First-principles data

Task: estimate the DFT (r2SCAN) result for a Si_{In}-Vac_{O} pair in cubic In₂O₃ (charge +3, C1 symmetry, local vibrational mode: the 4th highest of 4, mainly a stretch of O-Si) (remark: its lab check passed, but had no case like this).
Answer: Δω_harm (²⁸Si→³⁰Si at defect Si) -6.7 cm⁻¹ and change in harmonic vibrational frequency on ¹⁸O labelling of one ¹⁶O lying 1.69 Å from the Si of the defect -19.8 cm⁻¹

Task: estimate the rev-vdW-DF2//r2SCAN+rVV10 result for the reaction O-ZnMe* + H → O-Zn* + CH4 (ligand's removal by a hydrogen atom; following O-H* + ZnMe2 → O-ZnMe* + CH4; the grafted Zn is bonded to one O of the surface) on α-cristobalite SiO₂(101) with single silanols (one OH per surface Si) at 4.9 per nm² (1.63 nm² cell) (remark: not checked against measurements).
Answer: binding energy before reaction (negative if bound) -0.03 eV, E_rxn (separated products vs. separated reactants) -1.58 eV, pre-desorption reaction energy, from separated reactants to adsorbed products -1.69 eV and ΔE_des of the gaseous product 0.11 eV

Task: estimate the RPBE//rev-vdW-DF2 result for the reaction N2O* → N2* + O* on Mo(110) precovered with 4.5 N(CH3)2 per nm² (1.12 nm² cell) (remark: an adsorbed state may be short-lived; it may split as it lands; the barrier may be far too high, as the path may not begin at the reactant's lowest pose; the barrier may be far too high, as the top wasn't joined to the reactant; no saddle, as the path falls straight to the products).
Answer: E_a along the proposed path (from the adsorbed reactant) 0.44 eV

Q: What does r2SCAN-D4//ωB97X-D3(BJ) give for the gas-phase dissociation Pd(OH)(dmap) → Pd(dmap) + OH (dmap: 1-dimethylamino-2-propoxo) (remark: not checked against measurements)?
A: The dissociation energy at 0 K is 3.09 eV.

Task: estimate the r2SCAN with semicore states result for a Zn atom (bonded to 4 O at 1.94 to 2.04 Å) (the lower in coupling of 2 such) in amorphous oxide of Ga and Zn in the atomic ratio 1:5 (defect-free, quenched sample 6) (remark: such values missed their lab check; a learned potential made the glass).
Answer: nuclear quadrupole coupling constant C_Q of ⁶⁷Zn -14.4 MHz

Task: estimate the transition-state theory on r2SCAN+rVV10 result for the etch step (*N)2(*NH)SiF + HF(g) + H2O(g) → (*N)2SiF2···*NH2 + H2O(g) (HF adding across the Si-N back bond (to *NH), with H2O as the proton's relay; biaxially strained by -2%) on β-Si3N4(0001) with 6.0 NH2 and 6.0 NH per nm² (1.44 nm² cell) (remark: this method missed its lab check on barriers; other bonds change too; the products lie above the transition state).
Answer: base-10 logarithm of the first-order rate constant in s⁻¹ for reaction of the adsorbed reactant at 25 °C -9.3, base-10 logarithm of the first-order rate constant in s⁻¹ for reaction of the adsorbed reactant at 250 °C -0.1 and base-10 logarithm of the first-order rate constant in s⁻¹ for reaction of the adsorbed reactant at 600 °C 4.8

Q: What does r2SCAN on r2SCAN+rVV10 geometries give for a surface O atom (bonded to 2 Hf, and to Ta of the adsorbate; 0.6 Å below the adsorbate-free surface's top heavy atom) beside the adsorbed product of the step O-Ta(NMe2)4* + H2O → O-Ta(NMe2)3(OH)* + HNMe2 (earlier: Ta(NMe2)5 binds at O-H and loses NMe2 as HNMe2) on hydroxyl-covered monoclinic HfO₂(-111) with OH densities of 2.3 nm⁻² (terminal) and 2.3 nm⁻² (bridging) (coverage 0.76 per nm²) (remark: the product may have lower forms)?
A: The Bader charge on O in the ground state is -1.27 e and the atoms-in-molecules (AIM) charge on O with the core vacancy present and its charge counted is -0.79 e.

Task: estimate the RPBE//rev-vdW-DF2 result for the reaction (Cp)* → cyclo[CCHCHCHCH]* + H* on Al-terminated D023-ZrAl3(110) (remark: not checked against measurements).
Answer: energy change of the surface reaction, each species adsorbed on its own 0.30 eV

Q: What does r2SCAN + Kubo-Greenwood on PBEsol geometries give for randomly placed Si vacancies in LaSi2 (I41/amd) (6.2 per 100 lattice sites, or 9% of the Si sites, atoms at rest, averaged over directions) (remark: from only one cell)?
A: The residual resistivity ρ_0 is 89.4 uOhm cm and the specific residual resistivity of the defects ρ_0/c is 14 μΩ cm per % of sites.

Q: What does harmonic transition-state theory on rev-vdW-DF2 give for the surface reaction HCl_ads + O_ads → OH_ads + Cl_ads on Ni(111) (remark: this method missed its lab check on barriers; the path may rise further; only an estimate, as no saddle converged)?
A: The log10 of the forward rate constant in site⁻¹ s⁻¹ at 200 °C and unit coverages is 11.9, the log10 of the forward rate constant in site⁻¹ s⁻¹ at 300 °C and unit coverages is 11.7, the log10 of the forward rate constant in site⁻¹ s⁻¹ at 400 °C and unit coverages is 11.6 and the log10 of the reverse rate coefficient in s⁻¹ per surface site at 300 °C, for unit coverages of the reacting species is 1.6.

Task: estimate the DFT (r2SCAN) result for dissolved Mg in Zr (P63/mmc) (remark: this method missed its lab check on differences between solutes).
Answer: activation energy for vacancy-mediated diffusion at equilibrium, referenced to the most stable site 3.08 eV

Q: What does DFT (r2SCAN) give for interstitial Cu in alpha-Al2O3 (R-3c) (net spin 0 μB at charge +1 and 1 μB at charge 0) (remark: one charge is never the lowest (negative U))?
A: The ΔQ (+1/0) is 4.51 amu^½ Å and the largest shift in atomic position between the relaxed +1 and 0 charge states is 0.46 Å.

Q: What does optB88-vdW//rev-vdW-DF2 give for the fragmentation Ta(CH₃O)₅(NH)(a) → Ta(CH₃O)₄(NH)(a) + CH₃O(a) on (10-11)-oriented ε-TaN with nitrogen termination (remark: this method puts whole depositions too far uphill)?
A: The energy change of the surface reaction, each species adsorbed on its own is -1.31 eV.

Task: estimate the RPBE on rescaled rev-vdW-DF2 geometries result for Ru in place of one Ti atom 4.5 Å below the Si-terminated C49-TiSi2(021) surface (axes a < c < b) (remark: the same calculation in rev-vdW-DF2 missed its lab check on pure metals; the real surface would probably be partly covered by its own adatoms).
Answer: substitutional energy of Ru at the Ti site (μ_Ru and μ_Ti from the pure solids) 1.62 eV

Task: estimate the r2SCAN-D4//ωB97X-D3(BJ) result for the protonolysis reaction SiH(CH₃)₂(NH₂)(g) + NH₃(g) → SiH(CH₃)(NH₂)₂(g) + CH₄(g) (remark: the same calculation in ωB97M-V missed its lab check on activation energies).
Answer: H(TS) − H(separated reactants) at 298 K on the singlet (S = 0) surface 168.5 kJ mol⁻¹

Task: estimate the hybrid DFT (HSE06) result for an Al_{Zr}-C_{O} pair in monoclinic ZrO₂ (P2₁/c) (charge 0, spin 1/2, on the O site with 3 Zr at a mean 2.09 Å, about C1 symmetry, nucleus: O with 4 Zr at 2.12 to 2.37 Å, 2.84 Å from the atom with the most spin) (remark: this charge is never the stable one).
Answer: integrated p spin density inside the atomic PAW sphere 0.011 electrons

Task: estimate the r2SCAN on HSE06 geometries result for the Auᵢ defect in GaN (charge 0, spin 1/2, about C1 symmetry, nucleus: N with 4 Ga at 1.90 to 1.96 Å, 1.9 Å from the atom with the most spin) (remark: in a test radical the isotropic part was over 25% off the all-electron value).
Answer: isotropic part of the nitrogen-14 hyperfine tensor 27.4 MHz and nitrogen-14 anisotropic hyperfine parameter (A∥ − a)/2 3.52 MHz

Task: estimate the r2SCAN+rVV10 result for the etch step *RuCl3 + *Cl → RuCl4(g) (the Ru is an adatom, and takes Cl from the terrace) on RuAl(110) with 4.0 Cl per nm² on its terrace (1.00 nm² cell) (remark: not checked against measurements; a structure isn't fully relaxed; r2SCAN+rVV10's magnetism here may be an artefact; the open-shell product is less sure).
Answer: ΔE_rxn (to separated products) 5.63 eV and energy change on desorption of the gaseous product 6.13 eV

Q: What does r2SCAN with HSE06 band edges + a hydrogenic model with r2SCAN's band mass give for the Li_{Mg} defect in MgZn₇Se₈ (F-43m) (an ordered alloy, in the growth that favours it most, with chemical potentials relative to the elements of -2.13 eV for Li and -2.91 eV for Mg) (remark: not checked against measurements)?
A: The charge-state 0 formation energy (E_F at the VB maximum) is 1.10 eV.

Task: estimate the DD-PBE0 on HSE06 geometries result for W on Hf's site next to Y on Hf's site in HfZrO4 (Pc) (polar orthorhombic phase, Hf and Zr in alternate (001) planes, charge -1, spin 1, about C1 symmetry, nucleus: Hf with 7 O at 2.05 to 2.25 Å, 3.53 Å from the atom with the most spin) (remark: hardly checked against measurements for such a metal; the isotropic part lacks core polarization).
Answer: Hf-177 isotropic HFCC 4.45 MHz and ¹⁷⁷Hf dipolar HFC A_dip (A∥ = A_iso + 2A_dip) 0.29 MHz

Task: estimate the TASK result for H interstitial near the interface between h-BN and monolayer WSe₂ (0.5 Å into the monolayer WSe2 from interface 2, bonded to 1 N at charge +1, bonded to 1 B at charge -1) (remark: one site in one model; includes a wider rearrangement of the stack; not converged with the cell's size; the same calculation in HSE06 missed its lab check).
Answer: defect level (+1/-1) above the valence band edge of monolayer WSe₂ 1.18 eV

Q: What does DFT (r2SCAN) give for Ga at the coincidence interface of Ru(0001) with O-terminated α-quartz SiO2(0001) (one solute atom per 0.82 nm², matched at 13:4 surface cells, rotated by 13.9°, SiO2 strained by -0.9% and -0.9%) (remark: this method missed its lab check; an idealized interface, with no sites tried inside the SiO2; the fracture surfaces are metastable; the bare oxygen-rich face may have a lower form)?
A: The Rice-Wang change in cleavage work per impurity atom (negative when embrittling), impurity left on the Ru side of the cleaved interface is -0.31 eV and the change in ideal work of separation per area, solute remaining on the Ru surface is -0.06 J/m².

Q: What does r2SCAN+rVV10 give for the IrAl/Zn₀.₆₇Mg₀.₃₃O/IrAl stack in short circuit ((0001)-oriented wurtzite film, Al-terminated (001) electrodes) (8 cation planes thick, ordered alloy with zigzag chains of the rarer cation, CsCl-type IrAl strained to fit the film, single domain, at the interface that the polarization points away from) (remark: not checked against measurements; the electrode is strained by up to 6.2%; an interface reacted)?
A: The interlayer spacing between the last cation layer of the film and the first electrode layer is 2.45 Å, the rumpling of the electrode's first atomic plane is 0.05 Å, the Q_Bader/A of the electrode's nearer half is 7.55 e/nm², the average Bader charge of the film's outermost O atoms is -1.54 e and the z(outermost O) − z(outermost cations) in the film (z pointing outward) is 0.70 Å.

Task: estimate the ωB97M-V/SMD//B3LYP-D4 result for the first transition state in the aqueous cleavage of the Ge-Ge bond of Ge(OH)-Ge at a corner of a ten-atom cage cut from germanium and capped with H, as on a (111) face (a cluster model of germanium) by HF2⁻ (3 further explicit waters, etchant at 1 mol/L, associative path; at this point: Ge-F forms and H transfer).
Answer: Wiberg bond order (WBO) of the germanium–germanium bond to the leaving group 0.87, IAO charge on the central Ge atom 0.56 e, IAO-derived partial atomic charge on the Ge being displaced 0.04 e and Wiberg bond order (WBO) of the forming germanium–fluorine bond 0.20

Task: estimate the harmonic transition-state theory on optB88-vdW//rev-vdW-DF2 result for the reaction Rh(C2H4)2(acac)* → Rh(C2H4)2* + acac* on Rh(111) precovered with 11.4 Al per nm² (1.57 nm² cell, acac: acetylacetonate) (remark: the same calculation in rev-vdW-DF2 missed its lab check on clean surfaces' barriers; the surface itself rearranges; it may split as it lands; the layer has a lower arrangement that the search missed; the search may have missed a lower arrangement of the layer; may be too fast, as any rise to the separated fragments isn't counted).
Answer: log10 k_f(200 °C) in s⁻¹ 9.4, log10 k_f(300 °C) in s⁻¹ 10.2 and log10 k_f(400 °C) in s⁻¹ 10.7

Q: What does TASK on r2SCAN geometries give for crystalline InP (F-43m) containing 6.25 Ca_In impurities per hundred In sites (1.2×10²¹ cm⁻³) (periodic array of neutral dopants, at the undoped r2SCAN+rVV10 lattice, no spin-orbit coupling) (remark: the same calculation in HSE06 missed its lab check)?
A: The blue shift of the absorption edge is 0.587 eV, the optical effective mass of the valence-band holes is 0.728 mₑ and the intraband plasma frequency is 1.52 eV.

Q: What does HSE06 on r2SCAN geometries give for an O atom (bonded to 2 In and 1 Ga; to 3 In and 1 Ga without the defect; 2.44 Å from the defect) at an O vacancy (charge 0; the missing O was bonded to 2 In, 1 Ga and 1 Zn; nearest metals Zn at 1.7 Å, Ga at 2.0 Å, In at 2.4 Å, In at 2.6 Å and Ga at 3.2 Å) in amorphous In-Ga-Zn oxide (In:Ga:Zn = 4:1:1) (remark: such values missed their lab check; a learned potential made the glass; the sign means little, as η is near 1)?
A: The C_Q (e²qQ/h) of ¹⁷O is -3.67 MHz.

Task: estimate the RPBE on r2SCAN geometries result for Ir on Mo's site in MoP (P-6m2) (rich limits set by the pure elements or spontaneous vacancies, ignoring other compounds) (remark: not checked against measurements).
Answer: defect formation energy of dissolved Ir, Mo-rich chemical potentials, bulk Ir reference 1.65 eV and defect formation energy of dissolved Ir, P-rich chemical potentials, bulk Ir reference 0.40 eV

Task: estimate the DFT (r2SCAN) result for a Ga atom (with a share of the trapped electrons; neighbours O at 1.88, 1.95 and 1.97 Å; nearest metal Ga at 2.42 Å; 1.38 Å from the defect) at an O vacancy with one H 2.1 Å away (charge -1; as H on metal; the missing O was bonded to 3 Ga; the metals nearest to the vacant site are Ga at 1.4 Å, Ga at 1.6 Å, Ga at 2.2 Å, Ga at 3.2 Å and Ga at 3.6 Å) in Ga₂O₃ (amorphous) (remark: a learned potential made the glass; metals trap two of the electrons).
Answer: change in s-orbital occupation in the atomic sphere relative to the same atom in the defect-free structure 0.14

Q: What does hybrid DFT (HSE06) give for an ordinary Si-Si bond with one extra F, near the interface of Si₄O₅N₂ with Si(001) (0.1 Å into the amorphous Si4O5N2 from interface 2) (remark: one site in one model; a lower state of another sort isn't counted; its depth differs with its charge; not checked against measurements)?
A: The passivation reaction energy referenced to molecular F₂ (E_F at Si mid-gap, negative = exothermic) is -2.87 eV and the E(products) − E(reactants) for passivation by HF yielding 1/2 H₂, with ε_F at silicon midgap is 0.04 eV.

Q: What does PBE0-D3(BJ)/SMD//B3LYP-D4 give for aqueous germanium–hydrogen bond oxidation in the Ge(SiH₃)₂(OH)–H cluster model of SiGe with HO₂⁻ as the oxidizing agent (3 further explicit waters, etchant at 1 mol/L, one-step oxidation) (remark: this method missed its lab check; the change with temperature is unreliable; ωB97M-V's barriers for Ge and SiGe are far above those from measured etch rates)?
A: The common logarithm of the transition-state theory (TST) rate per bond per second in 1 molar etchant at 80 °C is -2.9.

Task: estimate the hybrid DFT (HSE06) result for a near-interface V_P-F defect in a pseudomorphic In₀.₅Ga₀.₅As/InP(001) heterostructure (2.3 Å into the InP from interface 1) (remark: one site in one model; not checked against measurements).
Answer: passivation energy referenced to molecular F₂ (negative = exothermic, E_F at mid-gap of In₀.₅Ga₀.₅As) -3.89 eV and reaction energy for defect + HF → passivated defect + 1/2 H₂ (negative if exothermic), Fermi level at midgap of In₀.₅Ga₀.₅As -0.98 eV